DFT results

r2SCAN meta-GGA run on hexagonal CaRh3Sn2 (#191) finished: formation energy = -0.6 eV/atom
DFT-LDA run on trigonal TaPt4S6Se4 (#156) (remark: doubtful: it includes the strain energy of another functional's geometry) finished: formation energy = -0.6 eV/atom
r2SCAN meta-GGA run on monoclinic Pt2ZnSi2 (#12) finished: formation energy = -0.5 eV/atom
HSE06 hybrid DFT run on Sn2In2Te5 (P-3m1), P-3m1 order with 0% unlike pairs (remark: doubtful: it includes the strain energy of another functional's geometry) finished: formation energy = -0.3 eV/atom
PBEsol+D3 run on monoclinic In2Ga3P5 (#8) (remark: doubtful: it includes the strain energy of another functional's geometry) finished: formation energy = -0.3 eV/atom
PET-OMat-S (machine-learned potential) run on CuFe5Se8 (F-43m) finished: formation energy = -0.2 eV/atom
DFT (PBEsol) run on orthorhombic TiMn2B4 (#71) finished: formation energy = -0.7 eV/atom
SOGGA run on tetragonal MgCu2GeSe4 (#82) (remark: doubtful: it includes the strain energy of another functional's geometry) finished: formation energy = -0.4 eV/atom